DFT results

With TPSS, we obtain for BaAgAs [P6₃/mmc] (-0.75% uniaxial strain along [0001]) an energy relative to the unstrained structure of 0.284 meV per atom and an axial stress under uniaxial loading (tensile positive) of -0.387 GPa.
Calculations on Rb2SiF6 [Fm-3m] (+1% uniaxial strain along [111], other dimensions held) with vdW-DF yield an energy relative to the unstrained structure of 0.112 meV per atom and an axial stress under uniaxial loading (tensile positive) of 0.231 GPa.
Calculations on Ge₄SnSiN₈ [R3m] (-1% biaxial strain in the (0001) plane) with PET-OMat-S+D3(BJ) (machine-learned potential) yield an energy relative to the unstrained structure of 3.699 meV per atom and an avg. in-plane stress (+ = tension) of -5.855 GPa.
With r2SCAN, we obtain for tetragonal silicon disulfide [I4̄2d] (-1.5% uniaxial strain along [100]) an energy relative to the unstrained structure of 0.567 meV per atom and an axial stress under uniaxial loading (tensile positive) of -0.552 GPa.